DFT results

Formula; System; Method; Remark; Quadrupole coupling C_Q of ¹¹⁵In [MHz]
amorphous-phase InGaZnO4; "In atom (bonded to 4 O; 3.37 Å from the defect) at an O vacancy (charge +2; the missing O was bonded to 2 In and 1 Ga; nearest metals Ga at 2.1 Å, In at 2.5 Å, In at 2.5 Å, Ga at 2.6 Å and Ga at 3.3 Å)"; HSE06 on r2SCAN geometries; "such values missed their lab check, which had only other elements; a learned potential made the glass; the sign means little, as η is near 1"; 189